First-principles data

When neutral antisite Cu on the In sublattice (Cu_In) in delafossite copper indium oxide [R-3m, rhombohedral] (28-atom cell) is calculated with DFT-r2SCAN, the total spin moment m_s of the cell is 2 μ_B and the maximum site-projected spin moment is 0.780 μ_B.
When SnBiSbTe4 [R3m] is calculated with SCAN (remark: doubtful: the gap is so narrow that the bands may be inverted), the directional harmonic mean hole mass ⟨1/m_h*⟩⁻¹ is 0.049 m₀.
We ran rev-vdW-DF2 on a sheet of 3R-niobium disulfide [R3m, rhombohedral] (5 layers) and found that its density of states N(E) averaged over approximately E_F ± 0.2 eV is 0.892 states/eV per atom.
When ordered AlSb0.25P0.25As0.5 [Pm, monoclinic] is calculated with GFN1-xTB (tight binding), the atomic volume is 22 Å³ per atom.